Calculated properties

| compound | system | method | remark | segregation energy from an interstitial site in bulk Al (negative if bound) (most stable site) [eV] |
|---|---|---|---|---|
| fcc Al Σ3(111)[1-10] symmetrical tilt grain boundary with H solute | one segregated atom for every 0.83 nm² of boundary | DFT-PBEsol | the same calculation in r2SCAN missed its lab check | -0.05 |